Crystal & Space group & System & Method & Remark & Result \\
\hline
interstitial H at the Σ5 (210)[001] symmetric tilt grain boundary in diamond-cubic Si & - & most stable interstitial site, charge +1, one solute atom per 0.99 nm² & r²SCAN & not checked against measurements; no finite-size charge correction & energy change on moving the solute from an interstitial site in bulk Si to the segregation site -0.38 eV \\
amorphous oxide with a metal composition of In:Ga:Zn = 2:3:1 & - & O atom (bonded to 1 In, 1 Ga and 1 Zn; 3.71 Å from the defect) at an O vacancy (charge +2; the missing O was bonded to 1 In and 2 Ga; nearest metals In at 1.9 Å, Ga at 2.5 Å, Ga at 2.6 Å, Ga at 3.0 Å and Ga at 3.3 Å) & r²SCAN & such values missed their lab check; a learned potential made the glass & ¹⁷O QCC (C_Q) 4.19 MHz; electric-field-gradient (EFG) asymmetry η 0.78 \\
HCOOH(ad) → COOH(ad) + H(ad) on Cp/Ru(0001) (Cp precoverage 1.9 × 10¹⁴ cm⁻²) & - & slab area 1.59 × 10⁻¹⁴ cm² per cell & r2SCAN+rVV10//rev-vdW-DF2 & the same calculation in rev-vdW-DF2 missed its lab check on clean surfaces' barriers; the top lies below the separated reactants or products & E$_a$ from the adsorbed reactant -0.02 eV; E$_{TS}$ − E(separately adsorbed products) 1.01 eV \\
polar orthorhombic (Pca21) HfO$_2$ with Ti on 6.25% of the cation sites & - & ε$_{xx}$ = ε$_{yy}$ = -2% referred to the polar phase's (111) plane, this phase's own lowest-energy orientation, one SQS realization, Hf$_{30}$Ti$_2$O$_{64}$ & r2SCAN+rVV10 & not checked against measurements & energy referenced to the polar Pca21 film -0.4 meV per formula unit \\
bare rutile GeO2(110) & - & ordered monolayer of the thiol C6H6S (R-SH → RS* + H*, R = phenyl, H* on a surface anion) & BEEF-vdW on rev-vdW-DF2 geometries & not checked against measurements; sensitive to the slab's thickness; a small difference, which magnifies errors & energy change per molecule added on taking the packing density from 2.80 to 3.74 per nm² (negative if energy is released) 0.6 eV \\
a shorted capacitor of wurtzite Zn0.67Mg0.33O (0001) between Al-ended RuAl(001) electrodes & - & 8 cation planes thick, ordered alloy with zigzag chains of the rarer cation, CsCl-type RuAl strained to fit the film, abrupt single-domain model & r2SCAN+rVV10 & not checked against measurements; the electrode is strained by up to 5.9% & perpendicular strain ε$_⊥$ at the centre of the film, measured from bulk with the same in-plane lattice -0.1 % \\
amorphous oxide with a metal composition of In:Ga:Zn = 2:1:2 & - & In atom (bonded to 4 O; 3.13 Å from the defect) at two interstitial H from a split H2 (charge 0; as one H on metal and a hydroxyl; the metals nearest to either H are Zn at 1.6 Å, In at 2.7 Å, In at 2.8 Å, Zn at 2.8 Å and In at 3.1 Å) & LAK on r2SCAN geometries & such values missed their lab check, which had only other elements; a learned potential made the glass & ¹¹⁵In quadrupole coupling C_Q (eQV_zz/h) -288 MHz \\
amorphous HfO$_2$ surface at a coverage of 6.7 OH per nm² & - & N atom (bonded to H and 2 C, and to Hf of the surface) of intact adsorbed HNEt2, adsorption density 0.84 nm⁻² & r2SCAN ΔSCF on r2SCAN+rVV10 geometries & not checked against measurements; one small patch, and a learned potential made the glass & core-level N 1s binding-energy shift (relative to N bonded to H and 2 C in gaseous HNEt2) -0.13 eV; initial-state part of the N 1s shift (relative to N bonded to H and 2 C in gaseous HNEt2) 1.35 eV; final-state (screening) part of the N 1s shift (relative to N bonded to H and 2 C in gaseous HNEt2) -1.48 eV \\
monoclinic zirconium dioxide & - & niobium-hydrogen pair (Nb$_\text{Zr}$–H$_\text{i}$), charge +1, spin 1/2, about C1 symmetry, nucleus: Zr with 7 O at 2.05 to 2.26 Å, 3.41 Å from the atom with the most spin & DD-PBE0 on HSE06 geometries & not checked against measurements & C$_Q$(⁹¹Zr) -24.9 MHz \\
platinum & #225 & Pd on Pt's site at the 1/2⟨110⟩ 60° dislocation, Burgers vector b = 1/2⟨110⟩, ξ = ⟨110⟩, glide on (111), linear defect density of 1 per 8.3 Å & r2SCAN on PBEsol geometries & this method missed its lab check in other metals & E$_b$ to the dislocation, positive if attractive 0.05 eV \\
HfSSe (Se-Hf-S upward) on SnS$_2$, AbC CaB stacked heterobilayer & - & stacking sequence read from the bottom up, capital letters denote anions, lattice-matched by strain & HSE06-D3(BJ) on r2SCAN+rVV10 geometries & not checked against measurements; sensitive to the layer spacing, which this method didn't relax & ΔE$_{stack}$ vs. AbC AbC 124.33 meV per unit cell \\
SiO$_2$ film on a relaxed Si$_{0.25}$Ge$_{0.75}$(001) substrate & - & Ge dangling bond (backed by two Si and one Ge) (charge 0; spin moment 1 μB; 0.9 Å into the Si0.25Ge0.75 from the interface; nearest its centre are Ge at 0.0 Å, Si at 2.4 Å and Si at 2.4 Å) in a stack & PBEsol on HSE06 geometries & atoms' shifts narrowly missed their lab check; one small model of the interface; the alloy is an ordered stand-in & change in initial-state O 1s binding energy caused by the defect at one atom 3.7 Å from its centre -0.01 eV; change in initial-state Si 2p binding energy caused by the defect at one atom 3.8 Å from its centre 0.00 eV; mean initial-state Ge 2p core-electron binding energy shift (ΔCEBE) induced by the defect on 2 atoms lying 3.9 Å from its centre -0.01 eV; change in initial-state Si 2p binding energy caused by the defect at one atom 3.9 Å from its centre 0.00 eV; change in initial-state Ge 2p binding energy caused by the defect at one atom 4.0 Å from its centre 0.00 eV; change in initial-state Ge 2p binding energy caused by the defect at one atom 4.1 Å from its centre 0.01 eV \\
β-Si$_3$N$_4$(0001) terminated with 6.0 NH$_2$ and 6.0 NH groups per nm² & - & reaction Al-N-H* + AlMe3 → Al-N-AlMe2* + CH4 (next cycle's ligand exchange; following N-H* + AlMe3 → N-AlMe2* + CH4 and then N-AlMe2* + NH3 → N-AlMe(NH2)* + CH4 and then N-AlMe(NH2)* + NH3 → N-Al(NH2)2* + CH4; the grafted Al is bonded to one N and two NH2 of the surface), simulation box cross-sectional area: 1.50 nm2 & r2SCAN+rVV10 & other bonds change too & saddle-point distance R(H···C) of the bond formed in the reaction 1.35 Å; saddle-point distance R(Al···N) of the bond formed in the reaction 3.01 Å; saddle-point distance R(N···H) of the bond broken in the reaction 1.39 Å; saddle-point distance R(Al···C) of the bond broken in the reaction 2.25 Å; lower bound on the magnitude of the TS imaginary frequency 1069 cm-1 \\
SiO2 on Si0.75Ge0.25(001) strained to Si & - & Si dangling bond (backed by two Si and one Ge, a centre of the Pb family) with added CH3 near the interface, 0.9 Å into the Si0.75Ge0.25 from interface 1 & HSE06 & one site in one model; the site was built around H, so may be tight; a lower structure may be missing; its depth differs with its charge; not checked against measurements & binding energy (positive if bound) relative to a free CH$_3$ radical, charge 0 before and after 2.93 eV; CH$_3$ binding energy (positive = bound), free-radical reference, Fermi level at the top of the Si$_{0.75}$Ge$_{0.25}$ valence band 2.93 eV; binding energy (positive if bound) relative to a free CH$_3$ radical, Fermi level at mid-gap of Si$_{0.75}$Ge$_{0.25}$ 2.93 eV; CH$_3$ removal energy to a free CH$_3$ radical with E$_F$ at the Si$_{0.75}$Ge$_{0.25}$ conduction-band minimum 2.58 eV \\
bare Mo(110) & - & band of the C-H stretch of CH3 bonded to Mo and Si (the higher in wavenumber of 2 such; 2 modes per cell) at the reacting site after the step SiMe3(NMe2) → SiMe3* + NMe2*, 1.1 nm² cell & rev-vdW-DF2 & such values missed their lab check in r2SCAN+rVV10; the product may have lower forms & intensity-weighted harmonic frequency ΣI_iω_i/ΣI_i 2937 cm-1 \\
reaction 2 Ni(iPr-dad)2(g) + 3 Al(C2H5)3(g) → Ni2Al3(s) + 8 CH3CCH(g) + 9 C2H4(g) + 8 HCN(g) + 33/2 H2(g) & - & iPr-dad: 1,4-diisopropyl-1,4-diazabutadiene & ωB97M-V with measured sublimation enthalpies and rev-vdW-DF2's formation energy of the solid & this method missed its lab check & reaction enthalpy at 298 K 31.45 eV \\
transformation of CH$_3$C(O)OOH plus SiH$_3$(CH$_3$) into CH$_3$COOH plus SiH$_2$(OH)(CH$_3$) under aqueous conditions & - & non-ionized species at 1 mol·L⁻¹ in pure water, solvent not modeled explicitly & PBE0-D3(BJ)/SMD//B3LYP-D4 & checked against only a few measurements & ΔG of reaction (25 °C) -417.5 kJ mol⁻¹ \\
step cyclo[C(CH$_3$)(SiCl$_2$)CHCHCHCH]* → cyclo[C(CH$_3$)(SiCl)CHCHCHCH]* + Cl* on silicon-terminated HfSi(210) (axes b < c < a) & - & - & optB88-vdW//rev-vdW-DF2 & the same calculation in rev-vdW-DF2 missed its lab check; the top lies below the separated reactants or products & E$_a$ from the adsorbed reactant -0.08 eV \\
Co & P63/mmc & in uniaxial strain normal to (11-20), lateral lattice held & PBEsol & past the first instability in PBEsol & minimum phonon frequency over q-points commensurate with a small supercell at a tensile strain of 12% (excluding acoustic modes at Γ, imaginary given as negative) 2.52 THz; minimum phonon frequency over q-points commensurate with a small supercell at a tensile strain of 15% (excluding acoustic modes at Γ, imaginary given as negative) 2.07 THz; minimum phonon frequency over q-points commensurate with a small supercell at a tensile strain of 18% (excluding acoustic modes at Γ, imaginary given as negative) -0.05 THz; minimum phonon frequency over q-points commensurate with a small supercell at a tensile strain of 27% (excluding acoustic modes at Γ, imaginary given as negative) -1.73 THz; minimum phonon frequency over q-points commensurate with a small supercell at a tensile strain of 42% (excluding acoustic modes at Γ, imaginary given as negative) -2.04 THz \\
elementary step Si$_3$H$_8$* → SiH$_3$SiHSiH$_3$* + H* on NiSi$_2$(111) (Si termination) with PF$_3$ pre-adsorbed at 1.7 per nm² & - & slab area 1.15 × 10⁻¹⁴ cm² per cell & rev-vdW-DF2 & not checked against measurements; an adsorbed state may be short-lived & Δ$_r$E for separately adsorbed species -0.87 eV \\
B4 zinc oxide & - & cobalt incorporated on the zinc sublattice (CoZn), q = +1, S = 4/2, n$_{def}$ = 1×10²⁰ cm⁻³, without phonon–carrier scattering, orientational average & HSE06 (partly with r2SCAN force constants) + T-matrix and Boltzmann transport & the same calculation in r2SCAN missed its lab check on dopants that give free carriers; the defect's scattering is probably a little low; leaves out scattering by the defect's spin or reorientation; the change in the bonds probably reaches beyond the atoms calculated & κ$_{lat}$ at 300 K with the defect modeled as a pure force-constant perturbation 49.0 W/(m·K) \\
magnesium aluminate spinel & #227 & selenium incorporated on the oxygen sublattice (SeO) & r2SCAN with HSE06 band edges & such peaks were too low in GaN & luminescence band maximum for radiative capture of an electron by the defect with charge +1 3.68 eV \\
sodium-doped HfO$_2$ in the polar Pca2_1 phase, Na on 6.25% of cation sites with compensating V_O on 4.69% of O sites & - & fully relaxed (zero stress), one Hf$_{30}$Na$_2$O$_{61}$ SQS realization, single ferroelectric domain, Voigt axes 1 ∥ long lattice vector and 3 ∥ P counted from fluorite & PBEsol & not checked against measurements & piezoelectric stress coefficient e$_{31}$ 0.68 C m⁻²; piezoelectric stress coefficient e$_{32}$ -0.98 C m⁻²; piezoelectric stress coefficient e$_{15}$ 0.24 C m⁻²; piezoelectric stress coefficient e$_{24}$ 0.86 C m⁻² \\
the gas-phase protolysis Mo((CH3)3CN)2Cl2 + CH3OH → Mo((CH3)3CN)2(CH3O)Cl + HCl & - & - & PBE0-D3(BJ)//ωB97X-D3(BJ) & the same calculation in ωB97M-V missed its lab check on activation energies; the saddle lies below the separated products & singlet TS enthalpy relative to isolated reactants (T = 298 K) 26.1 kJ mol⁻¹ \\
wurtzite gallium nitride & - & iron-fluorine pair (Fe$_\text{Ga}$–F$_\text{i}$), charge -1, spin 5/2, about Cs symmetry, nucleus: Ga with 4 N at 1.90 to 1.96 Å, 3.2 Å from the atom with the most spin, mean of 2 alike & HSE06 & the isotropic part lacks core polarization & A$_{iso}$(⁶⁹Ga) 4.21 MHz; ⁶⁹Ga anisotropic hyperfine parameter b (A∥ = a + 2b) 0.76 MHz \\
amorphous oxide with a metal composition of In:Ga:Zn = 5:1:6 & - & mean spectrum of 8 random O atoms, defect-free quenched configuration #7, spectral broadening 1 eV, measured ZnO peak used as the energy calibration standard & r2SCAN with half a core hole & such values missed their lab check; a learned potential made the glass & photon energy at which the O K-edge absorption cross section first reaches 0.25 Mb 531.44 eV; intensity-weighted mean energy of the O K-edge absorption (528–548 eV) 538.50 eV; O K-edge NEXAFS peak position (1st of 2) 533.8 eV; photon energy of O K-edge absorption peak 2 of 2 537.9 eV \\
am-Ga$_2$O$_3$ & - & Ga atom (bonded to 4 O; 3.06 Å from the defect) at interstitial H (charge +1; as a hydroxyl; nearest metals Ga at 2.4 Å, Ga at 2.5 Å, Ga at 2.8 Å, Ga at 3.0 Å and Ga at 3.1 Å) & r²SCAN & not checked against measurements; a learned potential made the glass; includes a lasting rearrangement of the glass; without the cell's charged background, about 0.2 eV higher per unit of positive charge; with the core hole its sign may differ & initial-state ΔBE(Ga 1s) vs. the Ga mean in the defect-free film 0.23 eV; defect-induced initial-state shift in the Ga 1s binding energy of the same atom 0.16 eV \\
a-In-Ga-O (cation ratio In:Ga = 3:1) & - & In atom (with a share of the trapped electrons; neighbours O at 2.11, 2.17 and 2.19 Å; nearest metal In at 2.80 Å; 3.25 Å from the defect) at interstitial H (charge -1; as a hydroxyl; nearest metals In at 2.6 Å, In at 2.6 Å, In at 3.0 Å, In at 3.0 Å and Ga at 3.2 Å) & LAK on r2SCAN geometries & such values missed their lab check, which had only other elements; a learned potential made the glass; it may ionize in a larger cell; metals trap two of the electrons, and in HSE06 such forms are almost never as stable as charge +1; includes a lasting rearrangement of the glass & ¹¹⁵In quadrupole coupling C_Q (eQV_zz/h) -341 MHz; electric-field-gradient (EFG) asymmetry η 0.22 \\
free-standing (101) slab of tetragonal (P42/nmc) Hf$_{0.5}$Zr$_{0.5}$O$_2$ with 5 cation layers & - & alternating Hf/Zr planes, coverage of 4 O_ads (peroxo) per 45 Å² per side, indexed to a 3.6 × 3.6 × 5.2 Å cell & r2SCAN+rVV10 & not checked against measurements; it may have no barrier to the lower form; only metastable & (d_1,2 − d$_{bulk}$)/d$_{bulk}$ for cation planes numbered from the face with higher E$_{vac}$ 3.6 %; (d_2,3 − d$_{bulk}$)/d$_{bulk}$ for cation planes numbered from the face with higher E$_{vac}$ 0.8 %; (d_3,4 − d$_{bulk}$)/d$_{bulk}$ for cation planes numbered from the face with higher E$_{vac}$ 1.8 %; (d_4,5 − d$_{bulk}$)/d$_{bulk}$ for cation planes numbered from the face with higher E$_{vac}$ 5.9 % \\
reaction PtCl2(CO)2* → PtCl2(CO)* + CO* on Si-terminated PtSi(011) (axes b < a < c) precovered with 17.7 Pt per nm² & - & slab area 1.58 × 10⁻¹⁴ cm² per cell & RPBE//rev-vdW-DF2 & the surface itself rearranges & apparent activation energy relative to the gas-phase reactant -1.16 eV \\
one additional C atom incorporated in an amorphous Mo$_2$C matrix & - & single cell, most stable site, Mo neighbors at 2.12, 2.13, 2.17, 2.19, 2.26, 2.34 Å, ZPE not included & RPBE on rescaled r2SCAN geometries & not checked against measurements; a most stable site has a host atom moved to another place, and a lower one may have been missed; a learned potential made the glass & solution energy per solute atom at the energetically preferred site, with respect to diamond -0.30 eV \\
SiH$_3$SiH$_2$SiH$_2$* dissociation to SiH$_3$SiH$_2$* and SiH$_2$* on the mixed Ni/Si termination of NiSi(010) (b < a < c setting) & - & - & harmonic transition-state theory on r2SCAN+rVV10//rev-vdW-DF2 & the same calculation in rev-vdW-DF2 missed its lab check on barriers; the barrier may be far too high, as the path may not begin at the reactant's lowest pose & log₁₀(k_−1/s⁻¹), reverse step, per site with θ = 1 for each reacting adsorbate, T = 300 °C -1.0 \\